DFT results

Task: estimate the MACE-MPA-0 (machine-learned potential) result for tetragonal Mo-W-Pt-Au compound MoWPt3Au3 in I4mm.
Answer: ΔH_f 0.26 eV atom⁻¹

Q: What does DFT (LDA) give for monoclinic WAsI in Pm (remark: doubtful: it includes the strain energy of another functional's geometry)?
A: The ΔH_f is 0.06 eV atom⁻¹.